free-standing (001) slab of antipolar orthorhombic (Pbca) ZrO2 with 6 cation layers, indexed with a = 10.1 Å, b = 5.3 Å, c = 5.1 Å, clean slab biaxially strained by +3%
functional: r2SCAN+rVV10
remark: not checked against measurements; it may have no barrier to the lower form; only metastable
specific surface energy (mean of both faces, relative to the equally strained crystal): 1.84 J m-2
E − E_bulk(monoclinic P21/c, unstrained): 644.7 meV per cation
energy relative to the most stable structure found for this film: 63 meV per cation
vacuum-level difference ΔE_vac between the two sides (absolute value): 0.01 eV

a free-standing (011) film of 8 cation layers cut from monoclinic (P21/c) Hf0.5Zr0.5O2, Hf and Zr in alternate planes, with 1 HF taken up on each face per 38 Å² cell
functional: r2SCAN+rVV10
remark: not checked against measurements
specific surface energy (mean of both faces, relative to the crystal and free HF at 0 K): 0.63 J m-2
energy measured from the monoclinic (P21/c) bulk and a reservoir of free HF at 0 K: 184.9 meV per cation
adsorption energy per HF relative to the bare film (negative if favorable): -2.951 eV

a free-standing (100) film of 2 cation layers cut from α-PbO2-type (Pbcn) SnO2, indexed on a 4.7 × 5.7 × 5.2 Å cell, bare
functional: one-shot HSE06 on r2SCAN+rVV10 orbitals and geometries
remark: not checked against measurements
specific surface energy (mean of both faces): 1.71 J m-2
total energy minus that of the bulk rutile (P42/mnm) phase: 1656.3 meV per cation
parent-crystal energy referenced to the bulk P42/mnm rutile phase: 59.5 meV per cation

unsupported (101) nanosheet comprising 8 cationic layers of orthorhombic Pbcn-HfO2, indexed with a = 4.9 Å, b = 5.7 Å, c = 5.2 Å, coverage of 2 H2O per 41 Å² on each surface
functional: LDA on r2SCAN+rVV10 geometries
remark: the same calculation in r2SCAN+rVV10 missed its lab check
specific surface energy (mean of both faces, relative to the crystal and free H2O at 0 K): 0.22 J m-2

(375)-oriented TiN surface (No. 225), unreconstructed, vicinal to Ti-terminated (111), lowest-energy step-edge termination (PBEsol, midway chemical potentials), least-coordinated atom Ti with 3 neighbours, 1 excess N atom per period relative to bulk and terraces
functional: LDA on rescaled PBEsol geometries
remark: not checked against measurements
specific surface energy (chemical potentials midway between the pure elements' limits): 3.65 J m-2

(0001)-oriented Ti surface (No. 194), assuming the surface does not reconstruct
functional: PBEsol
remark: not checked against measurements
specific surface energy: 2.16 J m-2
experiment: Ti (phase not stated): mean surface energy 1.69 J/m² (at the melting point)

freestanding (0001)-oriented film of wurtzite ZnO (P63mc, 10 cation layers thick), 2×2 lateral cell, O²⁻-rich positive face and O²⁻-deficient negative face, 1 ions each per 36 Å² cell
functional: LDA on r2SCAN+rVV10 geometries
remark: not checked against measurements; the relaxation didn't fully converge; unsure, as the film's gap is nearly or fully closed in r2SCAN+rVV10
specific surface energy (mean of both faces): 1.65 J m-2
energy relative to bulk wurtzite (P63mc): 185.9 meV per cation
per-pair energy of adding charges to the surfaces of the bare film (negative means energetically favourable): -0.980 eV
vacuum level (VL) offset of the +P face with respect to the −P face: -0.06 eV

isolated slab of 5 cation layers cleaved from bulk Fm-3m fluorite CeO2 parallel to (111), +2% in-plane biaxial strain, unpassivated
functional: one-shot HSE06 on r2SCAN+rVV10 orbitals and geometries
remark: not checked against measurements
specific surface energy (mean of both faces, relative to the equally strained crystal): 0.94 J m-2
energy relative to the bulk cubic (fluorite, Fm-3m) phase without strain: 345.5 meV per cation
energy of the equally strained crystal that it was cut from relative to the bulk cubic (fluorite, Fm-3m) phase without strain: 34.6 meV per cation